Simulation summary

Within r2SCAN+rVV10, Sc-doped m-HfO2 (P21/c), 6.25 cat% Sc, with 1.56% compensating O vacancies (0% biaxial strain relative to the polar phase's (111) plane, lowest-energy orientation for this phase, one Hf30Sc2O63 SQS cell) (remark: not checked against measurements; the monoclinic phase is strongly distorted) is found to have an energy relative to the polar o-phase (Pca2_1) film of 43.1 meV per formula unit.
Within HSE06 on r2SCAN+rVV10 geometries, Gd-doped m-Hf0.5Zr0.5O2 (P21/c), 12.5 cat% Gd, with 3.12% compensating O vacancies (-2% biaxial strain relative to the polar phase's (001) plane, lowest-energy orientation for this phase, one Hf14Zr14Gd4O62 SQS cell) (remark: not checked against measurements) is found to have an energy relative to the polar o-phase (Pca2_1) film of -17.7 meV per formula unit.
Within PBEsol, monoclinic HfO2, space group P21/c, with Ti substituted on 6.25% of the cation sublattice (+2% biaxial strain relative to the polar phase's (001) plane, lowest-energy orientation for this phase, one Hf30Ti2O64 SQS cell) (remark: not checked against measurements) is found to have an energy relative to the polar o-phase (Pca2_1) film of -92.4 meV per formula unit.
Within LDA, t-phase Hf0.5Zr0.5O2 (P42/nmc) with 3.12% Ba (cation-site basis) and 1.56% compensating O vacancies (O-site basis) (+2% biaxial strain relative to the polar phase's (111) plane, lowest-energy orientation for this phase, one Zr16Hf15BaO63 SQS cell) (remark: the same calculation in r2SCAN+rVV10 missed its lab check; the tetragonal cell is distorted, and is tetragonal only on average) is found to have an energy relative to the polar o-phase (Pca2_1) film of 23.6 meV per formula unit.
antipolar orthorhombic (Pbca) Hf0.5Zr0.5O2 doped with 6.25 cat.% Sr, charge-compensated by oxygen vacancies on 3.12% of the O sites (0% biaxial strain relative to the polar phase's (111) plane, lowest-energy orientation for this phase, one Hf15Zr15Sr2O62 SQS cell) was studied in LDA (remark: not checked against measurements), where its energy relative to the polar o-phase (Pca2_1) film equals -20.1 meV per formula unit.
polar orthorhombic (Pca21) ZrO2 with Gd on 12.5% of the cation sites and compensating vacancies on 3.12% of the O sites (+2% biaxial strain relative to the polar phase's (111) plane, lowest-energy orientation for this phase, one Zr28Gd4O62 SQS cell) was studied in r²SCAN (remark: not checked against measurements; the polar phase is strongly distorted; a more distorted form of the stress-free polar phase is lower; the best-oriented polar phase is strongly distorted), where its energy relative to the polar o-phase (Pca2_1) film equals 0.0 meV per formula unit.
centrosymmetric orthorhombic (Pbcn) HfO2 with Ce dopants on 6.25% of the metal sites (+1% biaxial strain relative to the polar phase's (001) plane, lowest-energy orientation for this phase, one Hf30Ce2O64 SQS cell) was studied in r2SCAN+rVV10 (remark: not checked against measurements), where its energy relative to the polar o-phase (Pca2_1) film equals 101.1 meV per formula unit.
Within HSE06 on r2SCAN+rVV10 geometries, t-phase ZrO2 (P42/nmc) with 6.25% Nd (cation-site basis) and 1.56% compensating O vacancies (O-site basis) (0% biaxial strain relative to the polar phase's (001) plane, lowest-energy orientation for this phase, one Zr30Nd2O63 SQS cell) (remark: the same calculation in r2SCAN+rVV10 missed its lab check) is found to have an energy relative to the polar o-phase (Pca2_1) film of 11.4 meV per formula unit.
Within LDA, monoclinic (P21/c) ZrO2 with Ce on 6.25% of the cation sites (clamped to the polar phase's (001) plane at +2% biaxial strain, in its own lowest orientation, one quasi-random Zr30Ce2O64 cell) (remark: not checked against measurements) is found to have an energy relative to the polar o-phase (Pca2_1) film of -57.8 meV per formula unit.
Within LDA, oxygen-deficient Hf0.5Zr0.5O2 in the antipolar Pbca phase, with 1.56% of oxygen sites empty and no charge compensation (-2% biaxial strain relative to the polar phase's (111) plane, lowest-energy orientation for this phase, one Hf16Zr16O63 SQS cell) (remark: not checked against measurements) is found to have an energy relative to the polar o-phase (Pca2_1) film of -21.8 meV per formula unit.
Within LDA, t-phase HfO2 (P42/nmc) with 6.25% Gd (cation-site basis) and 1.56% compensating O vacancies (O-site basis) (+2% biaxial strain relative to the polar phase's (001) plane, lowest-energy orientation for this phase, one Hf30Gd2O63 SQS cell) (remark: the same calculation in r2SCAN+rVV10 missed its lab check; the tetragonal cell is distorted, and is tetragonal only on average) is found to have an energy relative to the polar o-phase (Pca2_1) film of 21.4 meV per formula unit.
antipolar orthorhombic (Pbca) ZrO2 with Ga on 6.25% of the cation sites and compensating vacancies on 1.56% of the O sites (clamped to the polar phase's (001) plane at -2% biaxial strain, in its own lowest orientation, one quasi-random Zr30Ga2O63 cell) was studied in LDA (remark: not checked against measurements), where its energy relative to the polar o-phase (Pca2_1) film equals -26.3 meV per formula unit.
Within r²SCAN, Sc-doped m-Hf0.5Zr0.5O2 (P21/c), 12.5 cat% Sc, with 3.12% compensating O vacancies (+2% biaxial strain relative to the polar phase's (111) plane, lowest-energy orientation for this phase, one Hf14Zr14Sc4O62 SQS cell) (remark: not checked against measurements; the polar phase is strongly distorted) is found to have an energy relative to the polar o-phase (Pca2_1) film of 3.5 meV per formula unit.
Gd-doped m-HfO2 (P21/c), 12.5 cat% Gd, with 3.12% compensating O vacancies (0% biaxial strain relative to the polar phase's (001) plane, lowest-energy orientation for this phase, one Hf28Gd4O62 SQS cell) was studied in r²SCAN (remark: not checked against measurements), where its energy relative to the polar o-phase (Pca2_1) film equals -22.4 meV per formula unit.
Within PBEsol, La-doped Pbcn HfO2 (6.25 cat.% La) with compensating O vacancies on 1.56% of O sites (+2% biaxial strain relative to the polar phase's (111) plane, lowest-energy orientation for this phase, one Hf30La2O63 SQS cell) (remark: not checked against measurements) is found to have an energy relative to the polar o-phase (Pca2_1) film of 43.4 meV per formula unit.
Within PBEsol, La- and Nb-codoped o-ZrO2 (Pca2₁), La at 6.25% and Nb at 6.25% of the cation sublattice (+2% biaxial strain relative to the polar phase's (001) plane, lowest-energy orientation for this phase, one Zr28La2Nb2O64 SQS cell) (remark: not checked against measurements) is found to have an energy relative to the polar o-phase (Pca2_1) film of -9.2 meV per formula unit.